crystal, case, method, remark, binding energy (positive if bound) relative to interstitial F 5.9 Å into the amorphous SiO2 (Fermi level at the VBM of Si0.75Ge0.25) [eV], binding energy (positive if bound) relative to interstitial F 5.9 Å into the amorphous SiO2 (Fermi level at mid-gap of Si0.75Ge0.25) [eV], binding energy (positive if bound) relative to interstitial F 5.9 Å into the amorphous SiO2 (Fermi level at the CBM of Si0.75Ge0.25) [eV]
N dangling bond (backed by two Si) with added F near the interface of nitrided SiO2 on Si0.75Ge0.25(110) strained to Si, 0.2 Å into the Si0.75Ge0.25 from interface 2, DFT-r2SCAN, "one site in one model; the defect moves or rebonds away from this site; the site was built around H, so may be tight; a lower structure may be missing; not checked against measurements", -2.44, -2.59, -2.87